ZnPd2Zr3 in P4mm, no. 99, In-on-Pd substitution (13-fold site), substitution level 1/8 | HSE06 | average DOS within approximately ±0.4 eV of the Fermi level 0.521 states/eV per atom
Sn2In3CoCa3 in P-62m, no. 189, neutral Ca vacancy, 27-atom supercell | r²SCAN+rVV10 | average DOS within approximately ±0.4 eV of the Fermi level 0.553 states/eV per atom